Calculated properties

[PBEsol] Zr2CN [P4/mmm], neutral N-on-C antisite, 32-atom cell: DOS near EF (about ±0.4 eV) = 0.260 states/eV per atom
[optB88-vdW] AlCuRuNb [Pmmm, no. 47]: DOS near EF (about ±0.4 eV) = 0.551 states/eV per atom